First-principles data

Task: estimate the HSE06 result for the barium technetium nitride BaTcN3 in Cmcm.
Answer: ΔEf -0.3 eV/atom